Computed values

RhPt2Ga2 (space group P-3m1), neutral Ga-on-Pt antisite, 45-atom cell, from the pure elements by r2SCAN => energy of formation 1.49 eV
Au3 Ti1 Zn2 (space group P4/mmm, tetragonal), (110) facet, 4.3 Å slab by WC => D(E) averaged from about 0.2 eV below to about 0.2 eV above EF 0.613 states/eV per atom, DOS spin polarization near EF 12.16 %, largest atomic spin magnetic moment 1.236 μB
chalcopyrite AgAlS2 (space group I-42d), Sb substituting for Ag, 1 in 10 by r2SCAN (remark: doubtful: a label or description may not fit the structure that was computed) => mean dopant-site bond length (CN = 4) 2.725 Å
Ba2 La1 Pd4 Sn3 (space group P-4m2, tetragonal), point defect Vac_Pd^{×} (site 2 of 3), 30-atom simulation cell by r2SCAN => D(E) averaged from about 0.4 eV below to about 0.4 eV above EF 0.601 states/eV per atom
ordered ZrSe1.5Te0.5 (space group C2/m, monoclinic), sheet, 2L by r2SCAN => CBM depth below vacuum 5.09 eV
Ag1 Cl2 Cs1 (space group P4/nmm, tetragonal), (100) facet, 5.0 Å slab by HSE06 => surface energy per unit area 0.14 J/m²
Ni7Au2 (space group P-31m), Fe substituting for Ni (next to 6 Au and 6 Ni), 1 in 21 by PBEsol => D(E) averaged from about 0.4 eV below to about 0.4 eV above EF 1.397 states/eV per atom, DOS spin polarization near EF -63.59 %, total magnetic moment per cell 14.51 μB, largest atomic spin magnetic moment 2.942 μB
Pd1 Se2 (space group Pbca, orthorhombic), point defect Be_Pd, 1/8 substitution by r2SCAN-L (remark: doubtful: it includes the strain energy of another functional's geometry) => substitution energy E_sub 0.36 eV
Ag4 Cu1 In1 (space group P3m1, trigonal) by HSE12 => calculated band-gap energy 0.00 eV
CuPN2 (space group I-42d), W substituting for Cu, 1 in 8 by r2SCAN (remark: doubtful) => calculated widest band gap in the vicinity of the Fermi level 1.145 eV
O4 Sn2 Ti1 (space group P4_2/mbc, tetragonal), point defect Pt_Sn, 1/8 substitution by HSE06 (remark: doubtful: it includes the strain energy of another functional's geometry) => substitution energy E_sub 3.85 eV
Fe1 Mn2 (space group C2/m, monoclinic), (100) facet, 13.0 Å slab by PBEsol (remark: doubtful) => work function 4.39 eV